First-principles data

CoSi (100) (P213) on CaHBr (001) (P4/nmm) by r2SCAN+rVV10 (remark: this method failed a lab check: work of separation) => ideal work of separation 0.333 J/m2
V (110) (Im-3m) on Cu (111) (Fm-3m), coincidence cell 2 by r2SCAN+rVV10 => ideal work of separation 4.08 J/m2, shortest film–substrate distance 2.41 Å, ΔΦ (V relative to Cu) -0.109 eV
NbN (100) (Fm-3m) contact on HfSiO4 (110) (I41/amd) by r2SCAN+rVV10 with HSE06 band edges (remark: this method failed a lab check: a barrier's change between two metals on one substrate) => Schottky barrier height for electrons 1.70 eV, Schottky barrier height for holes 5.59 eV
RuAl (110) (Pm-3m) on VFeSb (110) (F-43m) by r2SCAN+rVV10 (remark: this method failed a lab check: work of separation) => ideal work of separation 4.50 J/m2
YOF (0001) (R-3m) grown on CeO2 (111) (Fm-3m) by r2SCAN+rVV10 with HSE06 band edges => valence band offset Ev(YOF) − Ev(CeO2) 0.211 eV, conduction band offset Ec(YOF) − Ec(CeO2) 3.39 eV
Hf3AlN (001) (Cmcm) on BaTiO3 (11-20) (R3m) by r2SCAN+rVV10 => shortest film–substrate distance 2.11 Å, interface dipole potential step ΔV 0.215 eV
bilayer with YOBr on top of MoO3 by r2SCAN+rVV10 => interfacial binding energy (Eb) 7.88 meV/Å^2, interlayer separation 3.05 Å, potential step due to the interface dipole 0.0612 eV
Nb2O5 (001) (C2/c) on SnO2 (100) (P42/mnm), coincidence cell 2 by r2SCAN+rVV10 => ideal work of separation 1.05 J/m2, shortest film–substrate distance 1.99 Å, interface dipole potential step ΔV 0.184 eV